When a NaCl-type scandium bismuthide(001) slab (film 8.9 angstroms in thickness) is calculated with DFT-LDA (remark: doubtful: it includes the strain energy of another functional's geometry), the specific surface energy is 0.68 J/m^2. We ran GGA-PBE on the (10-10) surface of Ti in P6/mmm (6.6 Å film) and found that its specific surface energy is 2.48 J/m^2. Experiment gives Ti (phase not stated) a mean surface energy of 1.7 J/m² (high temperature, printed temperature unit doubtful). We ran r²SCAN+D3(BJ) on the (001) surface of rock-salt CsCl in Fm-3m (10.4 Å film) (remark: doubtful: it includes the strain energy of another functional's geometry) and found that its specific surface energy is 0.15 J/m^2. We ran GGA-PBE on a Ge2STe(010) slab in Cm (film 8.1 angstroms in thickness) and found that its specific surface energy is 0.19 J/m^2.